DFT results

- hexagonal lanthanum oxide [P-3m1, no. 164], defect pair of an O vacancy and an O vacancy, charge +1, spin 1/2, on the O site with 6 La at a mean 2.73 Å and the O site with 4 La at a mean 2.39 Å, about Cs symmetry, nucleus: La with 5 O at 2.32 to 2.77 Å, 4.09 Å from the atom with the most spin, mean of 2 alike: PBEsol on HSE06 geometries (remark: hardly checked against measurements for such a metal; the orbital term is left out, and may be large; the isotropic part lacks core polarization) A_iso(¹³⁹La) 9.16 MHz, axial component T of the ¹³⁹La A-tensor (A∥ = a_iso + 2T) 21.0 MHz